At the HSE06 level, InNa3I2Cl4 (P-1) shows a lowest zone-centre optic mode frequency (negative when imaginary) of 32.62 1/cm.
At the r2SCAN level, Mg2STe (R3m) shows a lowest zone-centre optic mode frequency (negative when imaginary) of 64.74 1/cm, a direction-averaged lattice contribution to the thermal conductivity at 300 K of 11.74 W m⁻¹ K⁻¹, a κph(300 K) perpendicular to the c axis of 13.20 W m⁻¹ K⁻¹, a c-axis κ_lat at 300 K of 8.824 W m⁻¹ K⁻¹ and an average κL at 300 K (isotopically pure) of 12.42 W m⁻¹ K⁻¹.
At the MACE-MPA-0 (machine-learned potential) level, BaCuGe3 (I4mm) shows a lowest zone-centre optic mode frequency (negative when imaginary) of 81.23 1/cm.
At the PBEsol level, PtCs2S2 (Immm) shows a lowest zone-centre optic mode frequency (negative when imaginary) of 47.69 1/cm, a relative permittivity εr (electronic contribution, averaged over directions) of 6.049 and a long-wavelength refractive index n∞ averaged over polarisation directions of 2.459.
According to MACE-MPA-0 (machine-learned potential), Zr2CaTeO8 (Cmmm) has a lowest zone-centre optic mode frequency (negative when imaginary) of 93.35 1/cm.
According to HISS, IrTi3Sc2 (R-3m) has a lowest zone-centre optic mode frequency (negative when imaginary) of 105.1 1/cm.
At the PET-OMat-S (machine-learned potential) level, Ca2N2F (C2/c) ((001)-plane biaxial strain: +1%) shows a lowest zone-centre optic mode frequency (negative when imaginary) of 129.8 1/cm.
According to HSE06+D3(BJ), NiTe (R-3m) (-1% uniaxial deformation along [1-100]) has a lowest zone-centre optic mode frequency (negative when imaginary) of 91.90 1/cm.
According to rVV10, TeS2 (C2) (remark: doubtful: it relaxed to a cell whose proportions differ from the given one's by over 8%) has a lowest zone-centre optic mode frequency (negative when imaginary) of 133.4 1/cm.
According to PBEsol, Ba2PbO4 (Pbam) has a lowest zone-centre optic mode frequency (negative when imaginary) of 58.41 1/cm.
According to HSE06, GeSiO3 (R-3) has a lowest zone-centre optic mode frequency (negative when imaginary) of 155.3 1/cm.
According to PBEsol, L12 Pd3Cr (+2.25% [110]/[001] shear strain) (remark: not the ground state) has a lowest zone-centre optic mode frequency (negative when imaginary) of 145.6 1/cm.